DFT results

r2SCAN meta-GGA run on gold at the Σ13 (320)[001] symmetric tilt boundary of face-centered cubic Cu, solute coverage of one atom per 0.69 nm² (remark: this method missed its lab check) finished: segregation energy from a substitutional site in bulk Cu (negative if bound) (most stable site) = -0.65 eV